Crystal & Space group & Case & Method & Remark & Result \\
\hline
Au₂AgGa₂ & P3̄m1, no. 164 & - & HISS & doubtful: it relaxed to a cell whose proportions differ from the given one's by over 8% & cell volume per atom 18.8 Å³ per atom \\
Cd3ZnSeTe3 & R3m & -1.5% biaxial strain in the (10-10) plane & DFT-LDA & - & calculated E_g^dir 0.188 eV \\